Simulation summary

Calculations on an adsorbed Ni monomer on compressively strained Co(0001) (1.5%, biaxial) with transition-state theory on r2SCAN+rVV10 with RPBE's prefactor (remark: not checked against measurements; only a scale, as the barrier is under 3 kT) yield a k_hop per path along the easiest direction (T = 25 °C) of 4.1e+11 s⁻¹, a k_hop per path along the easiest direction (T = 100 °C) of 5.9e+11 s⁻¹, a k_hop per path along the easiest direction (T = 250 °C) of 8.9e+11 s⁻¹ and a k_hop per path along the easiest direction (T = 400 °C) of 1.1e+12 s⁻¹.